Calculations on the reaction La-O + HCl → La-Cl + H-O of one molecule with one La-O bond in La2Si2O7 glass (at one 2.41 Å bond picked for a low transition state, with the attacked La bonded to 7 O, and the leaving O to 1 Si and 2 La at angles of 97° and 121° to the bond, before the molecule comes) with r²SCAN+rVV10 (remark: a learned potential made the glass) yield an attacked-La Bader charge of 2.23 e and a net atomic charge of the leaving O from Bader analysis of -1.55 e.
With r²SCAN+rVV10, we obtain for the reaction La-O + H2 → La-H + H-O of one molecule with one La-O bond in amorphous LaAlO3 (at one 2.22 Å bond picked for a low product, with the attacked La bonded to 6 O, and the leaving O to 3 La at angles of 118° and 127° to the bond, before the molecule comes) (remark: a learned potential made the glass) an attacked-La Bader charge of 2.17 e and a net atomic charge of the leaving O from Bader analysis of -1.34 e.